Computed values

We ran rSCAN on the Ti-Rh compound TiRh₃ (Pm3̄m, #221) (uniaxial strain ε = -1.5% along [001]) and found that its density of states N(E) averaged over approximately EF ± 0.2 eV is 0.868 states/eV per atom, its avg. Fermi velocity vF is 4.262 10⁵ m/s, its strain energy is 2.554 meV/atom and its uniaxial stress σ (positive in tension) is -3.962 GPa.
We ran HSE06 hybrid DFT on Zn₂Ge (zinc germanide) (Fm3̄m, #225) (remark: without LO-TO splitting) and found that its ω_max(Γ) is 157 1/cm.